DFT results

1. ordered Sn0.25Ge0.625Si0.125 (R3m), neutral Si_Ge (site 2 of 5), simulation box of 32 atoms: r²SCAN mean outward relaxation of the nearest neighbours around the defect -0.030 angstrom, largest atomic shift in the host crystal 0.034 angstrom
2. GeSi2O6 (C2), neutral O vacancy (site 3 of 3), 36-atom cell: GGA-PBEsol mean outward relaxation of the nearest neighbours around the defect -0.264 angstrom, largest atomic shift in the host crystal 0.573 angstrom
3. ordered W0.5Mo0.5Se2 (P-6m2), neutral V_Mo, (0001)-oriented, in-plane biaxial strain of -1.2%, supercell size 24 atoms: PBE+D3(BJ) mean outward relaxation of the nearest neighbours around the defect -0.080 angstrom, largest atomic shift in the host crystal 0.081 angstrom
4. TlVC2 (R3m), neutral Vac_C (3-fold site), simulation box of 28 atoms: GGA-PBE mean outward relaxation of the nearest neighbours around the defect 0.134 angstrom, largest atomic shift in the host crystal 0.386 angstrom
5. beta-Si3N4, neutral V_N (site 1 of 2), simulation box of 28 atoms: GGA-PBE mean outward relaxation of the nearest neighbours around the defect -0.080 angstrom, largest atomic shift in the host crystal 0.082 angstrom
6. Mg2CdPI2Cl (P4/mmm), neutral Cd_P, simulation box of 28 atoms: GGA-PBE mean outward relaxation of the nearest neighbours around the defect 0.365 angstrom, largest atomic shift in the host crystal 0.416 angstrom
7. spinel Sn3N4 (Fd-3m), neutral V_Sn (6-fold site), simulation box of 28 atoms: GGA-PBEsol mean outward relaxation of the nearest neighbours around the defect 0.151 angstrom, largest atomic shift in the host crystal 0.156 angstrom
8. ordered Si0.5Ge2.5N4 (Cc), neutral V_N (site 5 of 8), simulation box of 28 atoms: GGA-PBEsol mean outward relaxation of the nearest neighbours around the defect -0.080 angstrom, largest atomic shift in the host crystal 0.250 angstrom
9. NiCu2Al3 (P2/m), neutral V_Al (next to 6 Cu and 2 Ni), simulation box of 24 atoms: GGA-PBE mean outward relaxation of the nearest neighbours around the defect -0.168 angstrom, largest atomic shift in the host crystal 0.388 angstrom
10. CsTiF3 (Pm-3m), neutral V_Cs, simulation box of 40 atoms: GGA-PBEsol mean outward relaxation of the nearest neighbours around the defect 0.008 angstrom, largest atomic shift in the host crystal 0.047 angstrom
11. YScInN3 (I4mm), neutral Sc_Y, simulation box of 30 atoms: GGA-PBEsol mean outward relaxation of the nearest neighbours around the defect -0.068 angstrom, largest atomic shift in the host crystal 0.088 angstrom
12. AlB2-type CrB2 (P6/mmm), neutral V_B, simulation box of 24 atoms: GGA-PBEsol mean outward relaxation of the nearest neighbours around the defect -0.058 angstrom, largest atomic shift in the host crystal 0.058 angstrom
13. K2PdC2 (P-3m1), neutral Pd vacancy, 30-atom cell: r²SCAN mean outward relaxation of the nearest neighbours around the defect 0.010 angstrom, largest atomic shift in the host crystal 0.096 angstrom
14. W2MoReS8 (Pmm2), neutral V_W (site 1 of 2), simulation box of 24 atoms: PBE+D3(BJ) mean outward relaxation of the nearest neighbours around the defect -0.023 angstrom, largest atomic shift in the host crystal 0.089 angstrom
15. ordered ZnGa0.5Al1.5O4 (R-3m), neutral Ga_Zn, simulation box of 28 atoms: GGA-PBEsol mean outward relaxation of the nearest neighbours around the defect -0.011 angstrom, largest atomic shift in the host crystal 0.029 angstrom
16. B2 LiHg, neutral V_Hg, simulation box of 32 atoms: r²SCAN mean outward relaxation of the nearest neighbours around the defect -0.032 angstrom, largest atomic shift in the host crystal 0.066 angstrom
17. Hf3S4Se2 (P-3m1), neutral V_S (site 2 of 2), simulation box of 36 atoms: PBE+D3(BJ) mean outward relaxation of the nearest neighbours around the defect 0.058 angstrom, largest atomic shift in the host crystal 0.059 angstrom
18. L11 PtPd, neutral V_Pt, simulation box of 32 atoms: GGA-PBEsol mean outward relaxation of the nearest neighbours around the defect -0.057 angstrom, largest atomic shift in the host crystal 0.066 angstrom
19. ordered In0.75Ga0.25P0.25As0.75 (Pmm2), neutral V_In (next to 4 As), simulation box of 32 atoms: GGA-PBEsol mean outward relaxation of the nearest neighbours around the defect -0.439 angstrom, largest atomic shift in the host crystal 0.526 angstrom
20. ordered Sc0.5In0.5N (P4/mmm), neutral N_In, simulation box of 32 atoms: GGA-PBEsol mean outward relaxation of the nearest neighbours around the defect -0.007 angstrom, largest atomic shift in the host crystal 0.466 angstrom
21. WSiC2 (P63mc), neutral W_Si, simulation box of 32 atoms: GGA-PBEsol mean outward relaxation of the nearest neighbours around the defect 0.077 angstrom, largest atomic shift in the host crystal 0.161 angstrom
22. ordered Mg0.5Zn0.5O (R-3m), neutral V_Mg, simulation box of 28 atoms: GGA-PBEsol mean outward relaxation of the nearest neighbours around the defect 0.179 angstrom, largest atomic shift in the host crystal 0.183 angstrom
23. ordered CdS0.5Se0.5 (P-4m2), neutral S_Se, (001)-oriented, in-plane biaxial strain of +1.5%, supercell size 32 atoms: GGA-PBEsol mean outward relaxation of the nearest neighbours around the defect -0.086 angstrom, largest atomic shift in the host crystal 0.086 angstrom
24. ordered Ge2Sn0.5Si0.5N4 (R3m), neutral Si_Ge (6-fold site), simulation box of 28 atoms: GGA-PBE mean outward relaxation of the nearest neighbours around the defect -0.067 angstrom, largest atomic shift in the host crystal 0.072 angstrom
25. MnP2O6 (P-31m), neutral V_P, simulation box of 27 atoms: GGA-PBEsol mean outward relaxation of the nearest neighbours around the defect 0.146 angstrom, largest atomic shift in the host crystal 0.445 angstrom
26. ordered Si0.5Ge0.5 (P3m1), neutral V_Ge (site 4 of 4), simulation box of 32 atoms: GGA-PBEsol mean outward relaxation of the nearest neighbours around the defect -0.197 angstrom, largest atomic shift in the host crystal 0.460 angstrom
27. ZrGeSb (P4/nmm), neutral Zr vacancy, 24-atom cell: GGA-PBEsol mean outward relaxation of the nearest neighbours around the defect -0.043 angstrom, largest atomic shift in the host crystal 0.182 angstrom
28. LiSnCl3 (R3c), neutral Li_Sn, simulation box of 30 atoms: GGA-PBE mean outward relaxation of the nearest neighbours around the defect 0.212 angstrom, largest atomic shift in the host crystal 0.879 angstrom
29. InAl5Sb6 (C222), neutral V_Al (site 2 of 3), simulation box of 24 atoms: GGA-PBEsol mean outward relaxation of the nearest neighbours around the defect -0.262 angstrom, largest atomic shift in the host crystal 0.360 angstrom
30. TiVS4 (P-3m1), neutral V vacancy, under -2.4% of biaxial strain in the (0001) plane, 24-atom cell: PBE+D3(BJ) mean outward relaxation of the nearest neighbours around the defect -0.045 angstrom, largest atomic shift in the host crystal 0.073 angstrom
31. NbW3S7Se (P3m1), neutral S vacancy (site 5 of 7), 36-atom cell: PBE+D3(BJ) mean outward relaxation of the nearest neighbours around the defect -0.023 angstrom, largest atomic shift in the host crystal 0.026 angstrom
32. TaMoS3Se (P3m1), neutral S vacancy (site 3 of 3), 24-atom cell: PBE+D3(BJ) mean outward relaxation of the nearest neighbours around the defect 0.155 angstrom, largest atomic shift in the host crystal 0.335 angstrom